Computed values

Within r²SCAN+rVV10, Y2Cd3Si2 (C2/m) is found to have a DOS near E_F (about ±0.2 eV) of 0.426 states/eV per atom. Sc2AuIn3 (P3m1) was studied in DFT (PBEsol), where its volume per atom equals 21.7 Å³ per atom. Within HSE06+D3(BJ), cubic CsPbCl3 is found to have a calculated min. direct gap of 2.804 eV. Y2Mn3FeSi4 (P-4m2) (+4.5% shear strain between [001] and [110]) was studied in r2SCAN meta-GGA, where its DOS near E_F (about ±0.2 eV) equals 0.529 states/eV per atom, its spin polarisation in the vicinity of the Fermi level equals -29.26 % and its max. atomic spin moment m_s equals 2.455 μB. Within r2SCAN meta-GGA, Mn6Bi2P (P-62m) (nonmagnetic calculation) is found to have a DOS near E_F (about ±0.2 eV) of 2.229 states/eV per atom and an energy relative to the FM-initialized state of 1398 meV per Mn atom. zinc-blende MgSe (F-43m) was studied in mBEEF, where its m_e* equals 0.24 m₀. Mg4MnSe4Te (I-4) was studied in DFT (PBEsol), where its ΔE_f equals -0.93 eV per atom. Within r²SCAN+D3(BJ), C20H10N2 (P-1) (1.5 GPa) is found to have a lowest zone-center optical phonon frequency (negative if imaginary) of 49.72 1/cm. Within PET-OMat-S (machine-learned potential), Sc5HfAu4 (P4/mmm) is found to have a stiffness matrix element C44 of 51.75 GPa, a Poisson's ratio (Voigt–Reuss–Hill average) of 0.342, a polycrystalline P-wave velocity of 3.784 km/s, a S-wave velocity of the polycrystalline material of 1.855 km/s and an elastic-constant Debye temperature T_D of 227.1 K. La2MnZnAs2S2 (P-4m2) was studied in TM, where its max. atomic spin moment m_s equals 3.798 μB. Within DFT (PBEsol), HfCoPdIn (P42/mmc) is found to have a theoretical density of 11.94 g/cm³ and a mean distance to the closest neighbouring atom of 2.747 angstrom. RbAsI4O12 (C2) was studied in DFT-LDA, where its calculated bandgap equals 2.89 eV. Rb2Sn2AsBi (P3m1) was studied in SevenNet-l3i5 (machine-learned potential), where its lowest zone-center optical phonon frequency (negative if imaginary) equals 21.36 1/cm. HgSiS (P3m1) was studied in r²SCAN+rVV10, where its ΔE_f equals -0.07 eV per atom. Within DFT (PBEsol), Sr2Cu3O5 (Cmmm) (+2% biaxial strain in the (010) plane) is found to have a calculated bandgap of 0.00 eV. CaHgZnSi2 (I-4m2) was studied in HISS, where its volume per atom equals 19.9 Å³ per atom. Lu2In2SeS5 (Cm) was studied in PET-OMat-S+D3(BJ) (machine-learned potential), where its volume per atom equals 24.7 Å³ per atom. Within HSE06 hybrid DFT, B1 YS is found to have a calculated bandgap of 0.00 eV. Measurements on it find a band gap of 0 eV (a metal, no gap). KCNO (Pbcm) was studied in HSE06@PBE, where its calculated min. direct gap equals 6.243 eV. Hf2Ti2Al3 (P6/mmm) (uniaxial [1-100] strain of +3%) was studied in r2SCAN meta-GGA, where its DOS near E_F (about ±0.2 eV) equals 0.440 states/eV per atom, its E(ε) − E(0) equals 10.61 meV/atom and its σ (uniaxial, tension positive) equals 6.468 GPa. Within r2SCAN meta-GGA, VTe (Cmcm) is found to have a total magnetic moment per atom of 0.00 μB per atom. Within DFT (PBEsol), IrRu5 (Cmmm) (12 GPa) is found to have a DOS near E_F (about ±0.2 eV) of 0.925 states/eV per atom. Li3MgIr4Zn4 (Cm) was studied in r2SCAN meta-GGA, where its volume per atom equals 13.6 Å³ per atom. Within MACE-MPA-0 (machine-learned potential), Sc2BiSb (P-6m2) is found to have a volume per atom of 26.6 Å³ per atom.